First-principles data

crystal  space group  case  functional  result
Ti3Co4Zn  R-3m  Hf dopant on a Ti site (14-fold site), 1 in every 12 substituted  DFT (r2SCAN)  D(E) averaged from about 0.4 eV below to about 0.4 eV above EF 0.409 states/eV per atom; spin polarization ratio near the Fermi energy 56.97 %; total magnetization of the cell 8.054 Bohr magnetons; largest single-site spin moment (m_max) 1.153 Bohr magnetons
GaAl3P3Bi  R3m  -  DFT (r2SCAN)  computed VBM–CBM gap 0.5 eV